First-principles data

ordered ReW0.5Mo0.5Te4 (Pm, monoclinic) by PET-OMat-S (machine-learned potential) (remark: doubtful: it includes the strain energy of another functional's geometry) -> alloy formation enthalpy from the Pm parent compounds W3MoTe8 and Re3MoTe8 -10.48 meV/atom